DFT results

We ran HSE06 hybrid DFT on YRh2NiB (space group P4/mmm) (under uniaxial strain of +2% in the [100] direction, other dimensions fixed) and found that its lowest optical-branch frequency at the BZ center (negative for an imaginary mode) is 97.18 cm^-1.
When NiCuP2 (space group P-3m1) is calculated with PET-OMat-S (machine-learned potential), the lowest optical-branch frequency at the BZ center (negative for an imaginary mode) is 85.14 cm^-1.
We ran r2SCAN meta-GGA on cubic calcium hexafluorozirconate (space group Fm-3m) (ε_biax = +2.4% in the (001) plane) and found that its lowest optical-branch frequency at the BZ center (negative for an imaginary mode) is 53.08 cm^-1, its mean high-frequency relative permittivity is 1.870, its directionally averaged long-wavelength refractive index is 1.368 and its birefringence (ne − no) is 0.001.
When BaAg2Ga2 (space group I4/mmm) is calculated with SevenNet-l3i5 (machine-learned potential) (remark: doubtful: it relaxed to a cell whose proportions differ from the given one's by over 8%), the lowest optical-branch frequency at the BZ center (negative for an imaginary mode) is 41.33 cm^-1.
When TaSc2Ru3 (space group P4/mmm) is calculated with HSE06 hybrid DFT, the lowest optical-branch frequency at the BZ center (negative for an imaginary mode) is 90.32 cm^-1.
When In2Al3As5 (space group I-4m2) (at 2 GPa) is calculated with GGA-PBEsol, the lowest optical-branch frequency at the BZ center (negative for an imaginary mode) is 45.28 cm^-1.
We ran GGA-PBEsol on In4BPAs4 (space group Imm2) and found that its lowest optical-branch frequency at the BZ center (negative for an imaginary mode) is -111.6 cm^-1.
We ran GGA-PBEsol on MgZn7S5Se3 (space group P3m1) and found that its lowest optical-branch frequency at the BZ center (negative for an imaginary mode) is 26.98 cm^-1, its mean high-frequency relative permittivity is 6.251, its mean phonon thermal conductivity κph at a temperature of 300 K is 11.19 W/(m K), its κL perpendicular to c at 300 K is 12.57 W/(m K), its c-axis lattice thermal conductivity at 300 K is 8.437 W/(m K) and its κl,avg (300 K, no isotope scattering) is 11.69 W/(m K).